crystal & theory & remark & adsorption energy from the free atom (negative if bound) [eV] \\
\hline
a single Ru adatom on Au(100) & RPBE & the same calculation in r2SCAN+rVV10 missed its lab check on metal adatoms; the adatom is metastable, as it's lower once it enters or rearranges the surface & -3.262 \\
one Ru atom adsorbed on (2×1)-O/W(110) with 1/2 ML O at 3-fold hollow sites & rev-vdW-DF2 & the same calculation in r2SCAN+rVV10 missed its lab check on metal adatoms; the adatom is metastable, as it's lower once it enters or rearranges the surface & -5.481 \\
Rh/GaN(10-10) (single adatom, bare surface) & DFT-PBEsol & the same calculation in r2SCAN+rVV10 missed its lab check on metal adatoms & -3.759 \\
isolated Cr adatom on H-passivated Si(111) with one H per top-layer Si atom & HSE06+D3(BJ)//r2SCAN+rVV10 & the same calculation in r2SCAN+rVV10 missed its lab check on metal adatoms; may depend on the cell and k-mesh & -0.967 \\
single Mo adatom on the Al(100) surface & DFT-PBEsol & the same calculation in r2SCAN+rVV10 missed its lab check on metal adatoms; the adatom is metastable, as it's lower once it enters or rearranges the surface; functionals disagree on its spin & -4.683 \\
individual Au adatom on top of the second pseudomorphic Au layer on Ru(0001) & RPBE & the same calculation in r2SCAN+rVV10 missed its lab check on metal adatoms; the adatom is metastable, as it's lower once it enters or rearranges the surface; the added element's arrangement is assumed & -1.911 \\
one Ru atom coadsorbed with 0.25 monolayer of N on Co(0001) & RPBE & the same calculation in r2SCAN+rVV10 missed its lab check on metal adatoms; the added element's arrangement is assumed & -4.628 \\
isolated Mo adatom on Ta(110) whose top layer contains Ru at a fraction of 1/4 & r2SCAN+rVV10 & this method missed its lab check on metal adatoms; a lower site may have been missed; the added element's arrangement is assumed & -4.798 \\